* Zr9S2 [I4_1/amd, no. 141]: r2SCAN meta-GGA average on-site IFC (Zr) 130 N/m, average on-site IFC (S) 149 N/m
* Ti6NiBi2 [P-62m, no. 189]: r2SCAN meta-GGA magnitude of the Ni spin magnetic moment with spin-orbit coupling 0.22 μ_B
* K2SrCr2O8 [R-3m, no. 166], valence-band holes: HSE06+SOC Seebeck coefficient at 300 K and a carrier concentration of 1e+18 cm⁻³ 663 μV K⁻¹, Seebeck coefficient at 300 K and a carrier concentration of 1e+19 cm⁻³ 465 μV K⁻¹, Seebeck coefficient at 300 K and a carrier concentration of 1e+20 cm⁻³ 269 μV K⁻¹, Seebeck coefficient at 300 K and a carrier concentration of 1e+21 cm⁻³ 102 μV K⁻¹
* CuPt-ordered InAs0.5P0.5, valence-band holes: HSE06+SOC Seebeck coefficient at 600 K and a carrier concentration of 1e+18 cm⁻³ 540 μV K⁻¹, Seebeck coefficient at 600 K and a carrier concentration of 1e+19 cm⁻³ 348 μV K⁻¹, Seebeck coefficient at 600 K and a carrier concentration of 1e+20 cm⁻³ 184 μV K⁻¹, Seebeck coefficient at 600 K and a carrier concentration of 1e+21 cm⁻³ 76 μV K⁻¹
* orthorhombic perovskite SrTcO3 [Pnma, no. 62]: r2SCAN and HSE06 position of the strongest infrared absorption band 544 cm⁻¹, highest infrared intensity among the vibrational modes 1705 km/mol, ΣI_IR 8046 km/mol, highest polar longitudinal optical phonon frequency 779 cm⁻¹
* orthorhombic AgTaO3 [Cmcm, no. 63]: r2SCAN meta-GGA (remark: has imaginary modes) most negative phonon frequency -37 cm⁻¹, upper limit of the phonon spectrum 930 cm⁻¹
* LiGeBO4 [I-4, no. 82]: r2SCAN meta-GGA Fröhlich polaron constant α of conduction electrons 1.77, conduction-band polaron binding energy 174 meV, effective mass of the electron polaron 0.83 m_e, average energy of the polar longitudinal-optic modes 96 meV
* Si(SeO3)2 [P2_1/c, no. 14]: r2SCAN meta-GGA rms atomic displacement of silicon per Cartesian direction at 298 K 0.071 Å, rms atomic displacement of selenium per Cartesian direction at 298 K 0.075 Å, rms atomic displacement of oxygen per Cartesian direction at 298 K 0.089 Å